DFT results

AgTe2Se (I4/mmm), -1.5% [001] uniaxial strain by GGA-PBEsol → mean magnitude of the group velocity on the Fermi surface 7.645 10⁵ m/s, tension-positive uniaxial stress -1.305 GPa
MgHfZr2 (Pmm2), at 4 GPa by GGA-PBEsol (remark: doubtful) → mean magnitude of the group velocity on the Fermi surface 2.119 10⁵ m/s
AgAl (R-3m) by GGA-PBEsol (remark: doubtful) → mean magnitude of the group velocity on the Fermi surface 9.200 10⁵ m/s
TaNbC (tantalum niobium carbide) (P3m1), under biaxial strain of +3% in the (11-20) plane, other dimensions fixed by GGA-PBEsol (remark: doubtful) → mean magnitude of the group velocity on the Fermi surface 2.660 10⁵ m/s
hexagonal close-packed nickel, -0.8% [1-100] uniaxial strain by DFT-LDA (remark: doubtful) → mean magnitude of the group velocity on the Fermi surface 2.027 10⁵ m/s
β-brass (CuZn) (Pm-3m) by DFT-LDA (remark: doubtful) → mean magnitude of the group velocity on the Fermi surface 13.05 10⁵ m/s
CsCl-type TiRu by GGA-PBE (remark: doubtful) → mean magnitude of the group velocity on the Fermi surface 6.331 10⁵ m/s
Zr2PO (R-3m), at 7.5 GPa by GGA-PBEsol → mean magnitude of the group velocity on the Fermi surface 5.339 10⁵ m/s
InCuSnBi (P3m1) by GGA-PBEsol (remark: doubtful) → mean magnitude of the group velocity on the Fermi surface 8.450 10⁵ m/s
InFeNAs (P3m1) by r²SCAN (remark: doubtful) → mean magnitude of the group velocity on the Fermi surface 5.808 10⁵ m/s
LaZrBr2 (lanthanum zirconium bromide) (R3m), +1% isotropic strain within the (0001) plane by DFT-LDA → mean magnitude of the group velocity on the Fermi surface 1.064 10⁵ m/s, total energy per atom referenced to zero strain 1.508 meV atom⁻¹, ⟨σ_∥⟩ (tension positive) 0.770 GPa
W-Nb compound WNb2 (P-3m1), +1% isotropic strain within the (0001) plane by GGA-PBEsol (remark: doubtful) → mean magnitude of the group velocity on the Fermi surface 5.022 10⁵ m/s